First-principles data

## Ba2Ca3Bi2O2 (P-4m2)
MS1 results
remark: doubtful: the cell and its end members may not have kept one structure
energy of mixing from Ba5Bi2O2 and Ca5Bi2O2 in the P4/mmm structure: 50.93 meV/atom